Computed values

dried a-SiO$_{2}$ with strained, exposed Si atoms and 1.4 free OH groups per nm², N atom (bonded to 2 C and Si; one of 2 alike) of intact adsorbed SiH(NMe2)3, coverage 0.69 per nm² | HSE06 ΔSCF on r²SCAN+rVV10 geometries (remark: not checked against measurements; one small patch, and a learned potential made the glass; the surface is metastable, as it has a lower form; at best metastable, as a reacted form is lower) | core-level N 1s binding-energy shift (relative to N bonded to 2 C and Si in gaseous SiH(NMe2)3) 1.00 eV
AlN, palladium substituting for aluminum, charge -3, atom: N with 3 Al at 1.79 to 1.80 Å and 1 Pd at 2.19 Å, 2.2 Å from the defect | r²SCAN ΔSCF (remark: such values missed their lab check) | core-level N 1s binding-energy shift (relative to the perfect crystal) -2.63 eV | initial-state part of the N 1s shift (relative to the perfect crystal) -2.38 eV | final-state (screening) part of the N 1s shift (relative to the perfect crystal) -0.25 eV
hydroxylated monoclinic ZrO2(001), with 7.5 bridging OH per nm², N atom (in C9H17N2Zr; bonded to 2 C and Zr) of the adsorbed product of the step O-H* + ZrCp(NMe2)3 → O-Zr(C5H5)(NMe2)2* + HNMe2, coverage 0.93 per nm² | r²SCAN ΔSCF on r²SCAN+rVV10 geometries (remark: not checked against measurements; the product may have lower forms) | core-level N 1s binding-energy shift (relative to N bonded to 2 C and Zr in gaseous ZrCp(NMe2)3, a mean over 3 such atoms) -0.55 eV | initial-state part of the N 1s shift (relative to N bonded to 2 C and Zr in gaseous ZrCp(NMe2)3, a mean over 3 such atoms) 0.57 eV | final-state (screening) part of the N 1s shift (relative to N bonded to 2 C and Zr in gaseous ZrCp(NMe2)3, a mean over 3 such atoms) -1.12 eV
clean amorphous InGaZnO$_{4}$, N atom (bonded to 2 C and Zr, and to Ga of the surface) of intact adsorbed ZrCp(NMe2)3, coverage 0.86 per nm² | r²SCAN ΔSCF on r²SCAN+rVV10 geometries (remark: not checked against measurements; one small patch, and a learned potential made the glass; at best metastable, as a reacted form is lower) | core-level N 1s binding-energy shift (relative to N bonded to 2 C and Zr in gaseous ZrCp(NMe2)3, a mean over 3 such atoms) 1.25 eV | initial-state part of the N 1s shift (relative to N bonded to 2 C and Zr in gaseous ZrCp(NMe2)3, a mean over 3 such atoms) 2.29 eV | final-state (screening) part of the N 1s shift (relative to N bonded to 2 C and Zr in gaseous ZrCp(NMe2)3, a mean over 3 such atoms) -1.04 eV
($\bar{1}$11)-oriented monoclinic HfO$_{2}$ after surface hydroxylation (2.3 × 10¹⁴ terminal and 2.3 × 10¹⁴ bridging OH groups/cm²), N atom (in C2CoNO3; bonded to O and Co) of the adsorbed product of the step Co(CO)3(NO) → Co(CO)2(NO)* + CO, coverage 0.76 per nm² | HSE06 ΔSCF on r²SCAN+rVV10 geometries (remark: not checked against measurements; the product may have lower forms; less sure, as electrons probably drifted into a level that the hole pulls down) | core-level N 1s binding-energy shift (relative to N bonded to O and Co in gaseous Co(CO)3(NO)) -1.88 eV
(10$\bar{1}$0)-oriented GaN whose outermost Ga atoms each carry one NH$_{2}$ and whose outermost N atoms each carry one H, N atom (in CH5GaN; bonded to 2 H and Ga; accepting 2 H bonds from N) of the adsorbed product of the step N-GaMe2* + NH3 → N-GaMe(NH2)* + CH4 (earlier: GaMe3 binds at N-H and loses Me as CH4), coverage 1.01 per nm² | HSE06 ΔSCF on r²SCAN+rVV10 geometries (remark: not checked against measurements; the product may have lower forms) | core-level N 1s binding-energy shift (relative to N bonded to 3 H in gaseous NH3) -3.44 eV